Calculated properties

elemental silicon (Si), substitutional platinum atom (Pt_Si), charge -1, spin 1/2, about C1 symmetry, nucleus: Si with 4 Si at 2.35 to 2.36 Å, 3.73 Å from the atom with the most spin by PBEsol on HSE06 geometries (remark: not the lowest state that a search found; the ground state is unsure; the isotropic part lacks core polarization) → ²⁹Si Fermi contact term -20.3 MHz, b(²⁹Si) (A∥ = a + 2b) -2.25 MHz
4H-SiC [P63mc], interstitial N next to interstitial N, 4H polytype, charge +1, spin 1/2, about C1 symmetry, nucleus: Si with 4 C at 1.85 to 1.90 Å, 2.77 Å from the atom with the most spin by HSE06 (remark: this charge is never the stable one; the isotropic part lacks core polarization) → ²⁹Si Fermi contact term -95.6 MHz, b(²⁹Si) (A∥ = a + 2b) -14.6 MHz
beta-Si3N4 [P63/m], interstitial H next to interstitial H, charge -1, spin 1/2, about Cs symmetry, nucleus: Si with 4 N at 1.71 to 1.73 Å, 3.13 Å from the atom with the most spin, mean of 2 alike by r²SCAN on HSE06 geometries (remark: this charge is never the stable one; the isotropic part lacks core polarization) → ²⁹Si Fermi contact term -93.7 MHz, b(²⁹Si) (A∥ = a + 2b) -3.87 MHz